Computed values

1. amorphous (SiO2)0.95(SrO)0.05: r2SCAN (remark: a learned potential made the glass) E_form -2.928 eV/atom
2. amorphous Ni55Mo45: r2SCAN (remark: a learned potential made the glass; this method failed its lab check) thermal conductivity k at 300 K 7.08 W/m·K, thermal conductivity due to electrons at 300 K 6.23 W/m·K, vibrational contribution to the thermal conductivity at 300 K 0.85 W/m·K
3. amorphous Sb15Se51S34: r²SCAN+rVV10 (remark: a learned potential made the glass) harmonic phonon specific heat at 500 K 0.350 J g⁻¹ K⁻¹, harmonic phonon specific heat at 600 K 0.353 J g⁻¹ K⁻¹
4. amorphous Al0.5Hf0.5O0.7N0.7: r²SCAN+rVV10 (remark: a learned potential made the glass; this method failed its lab check; its conductivities tend to be low) κAF(300 K) 0.747 W/m·K, thermal diffusivity coefficient at 300 K 0.319 mm²/s